Calculated properties

r2SCAN run on Co2CrScSb2 [Pmn2_1] finished: net magnetic moment = 0.23 μB per atom
r2SCAN+U run on Ni2BiBP2O10 [P2_1/m] finished: net magnetic moment = 0.00 μB per atom
r2SCAN run on Co5Sc [F-43m] finished: net magnetic moment = 1.31 μB per atom
r2SCAN+rVV10 run on Sn3MnSe4 [Cmmm] finished: net magnetic moment = 0.00 μB per atom
r2SCAN+U+rVV10 run on MoOBr3 [P21/c] finished: net magnetic moment = 0.00 μB per atom
r2SCAN run on Cu3Na4KCl12 [Im-3] finished: net magnetic moment = 0.10 μB per atom
r2SCAN+U run on PuCs3F7 [Cm] finished: net magnetic moment = 0.36 μB per atom
r2SCAN+U run on Sr2ZrMoO6 [P21/c] finished: net magnetic moment = 0.00 μB per atom
r2SCAN+rVV10 run on Fe3Fr2S4 [Ibam] finished: net magnetic moment = 0.00 μB per atom
r2SCAN run on MgSr6Ba [Amm2] finished: net magnetic moment = 0.02 μB per atom
r2SCAN+rVV10 run on GdFrPo2 [R-3m] finished: net magnetic moment = 0.00 μB per atom
r2SCAN+U run on KMoO5PCl [P4/nmm] finished: net magnetic moment = 0.00 μB per atom
r2SCAN run on NiFeVSi [F-43m] finished: net magnetic moment = 0.20 μB per atom
r2SCAN run on IrCo3 [Pmmm] finished: net magnetic moment = 1.70 μB per atom
r2SCAN+rVV10 run on Pu2NaRbBr8 [P2/m] finished: net magnetic moment = 0.00 μB per atom
r2SCAN run on ScLa5 [Cmmm] finished: net magnetic moment = 0.17 μB per atom